DFT results

RPBE//rev-vdW-DF2 run on CO loss from adsorbed Ir(hfac)(CO)2, Ir(hfac)(CO)2* → Ir(hfac)(CO)* + CO*, on Ir(111) at an Al precoverage of 11.2 nm⁻², 1.61 nm² cell, hfac: hexafluoroacetylacetonate (remark: the surface itself rearranges; the search may have missed a lower arrangement of the layer; it binds differently on the clean surface) finished: transition-state destabilisation relative to the clean surface, both energies referenced to the gas (positive = less stable) = -2.72 eV
RPBE//rev-vdW-DF2 run on the reaction RuCp2* → Ru(Cp)* + (Cp)* on Ru(10-15) precovered with 1.8 (Cp) per nm², 1.69 nm² cell (remark: it binds differently on the clean surface) finished: transition-state destabilisation relative to the clean surface, both energies referenced to the gas (positive = less stable) = 1.21 eV
r²SCAN+rVV10//rev-vdW-DF2 run on elementary step MoOCl3* + Zn* ⟶ MoOCl2* + ZnCl* on Zn-precovered Mo(110) at 14.3 Zn per nm², 1.12 nm² cell (remark: the same calculation in rev-vdW-DF2 missed its lab check on clean surfaces' barriers; the clean surface's value is doubtful; the top lies below the separated reactants or products) finished: transition-state destabilisation relative to the clean surface, both energies referenced to the gas (positive = less stable) = 3.50 eV
optB88-vdW//rev-vdW-DF2 run on surface reaction CH3CH(CH3)OH(ads) → CH3CH(CH2)OH(ads) + H(ads) on Cp-covered Rh(111) (1.9 Cp nm⁻²), 1.57 nm² cell (remark: the same calculation in rev-vdW-DF2 missed its lab check on clean surfaces' barriers; the clean surface's cell may differ in width) finished: transition-state destabilisation relative to the clean surface, both energies referenced to the gas (positive = less stable) = 0.13 eV